r2SCAN run on Mn6Ir2N (No. 139) finished: energy of formation = -0.4 eV/atom